According to PBEsol+DMFT, a neutral Cr-on-As antisite defect in NiCrBaAs₂ (I4̄m2, #119) (25 atoms/cell) has a largest local d moment surviving at long times in the paramagnet of 4.605 Bohr magnetons and an instantaneous d-shell moment (maximum over sites) of 4.652 Bohr magnetons. According to HSE06+D3(BJ), Pd₄Se₇S (P3m1, #156) has a calculated band gap of 0.0 eV. According to PET-OMAD-S (machine-learned potential), Hf replacing Cd in cadmium indate (CdIn₂O₄) (I4₁/amd, #141) (site fraction 1/4) has a substitutional energy of -3.4 eV. At the r²SCAN+SOC level, HfPo (P6₃/mmc, #194) (remark: doubtful: it includes the strain energy of another functional's geometry) shows an E_f of 0.0 eV per atom.